First-principles data

Q: What does rev-vdW-DF2 give for the reaction MoHCp2* → MoH(Cp)* + (Cp)* on Mo(321)?
A: The transition-state Mo–C bond length for the bond being broken is 3.09 Å, the abs(ν_imag) at the TS, rigid slab is 85 cm^-1, the net adsorbate charge at the transition state from Bader analysis is -1.94 e and the zero-point vibrational energy correction to the forward reaction barrier is -0.01 eV.